Simulation summary

Calculations on the reaction SiCl* + H* → HCl* + Si* on Ru(0001) with harmonic transition-state theory on RPBE//rev-vdW-DF2 (remark: probably too high; only an estimate, as no saddle converged) yield a log₁₀(k_1/s⁻¹), forward step, per site with θ = 1 for each adsorbed reactant, T = 200 °C of -6.2, a log₁₀(k_1/s⁻¹), forward step, per site with θ = 1 for each adsorbed reactant, T = 300 °C of -2.4, a log₁₀(k_1/s⁻¹), forward step, per site with θ = 1 for each adsorbed reactant, T = 400 °C of 0.2 and a log10 k_b (s⁻¹ per site, unit coverages) at 300 °C of 12.8.